According to r2SCAN, an O atom (bonded to 2 Ga and 2 Zn; 3.95 Å from the defect) at interstitial H (charge -1; as H on metal; nearest metals Zn at 1.7 Å, Ga at 1.8 Å, Ga at 3.0 Å, Zn at 3.3 Å and Ga at 3.3 Å) in amorphous InGaZnO4 (cooled at 3 K/ps) (remark: such values missed their lab check; a learned potential made the glass; usually not the lowest form at this charge; includes a lasting rearrangement of the glass) has a nuclear quadrupole coupling constant C_Q of ¹⁷O of 4.48 MHz and a quadrupole asymmetry parameter η of 0.48. According to HSE06 at r2SCAN's lattice, B on Si's site next to a vacancy of O in α-quartz SiO2 (P3221) (charge +1, C1 symmetry, local vibrational mode: the highest of 4, mainly a stretch of O-B) (remark: its lab check passed, but had no case like this) has a harmonic frequency ω of 1408 cm-1.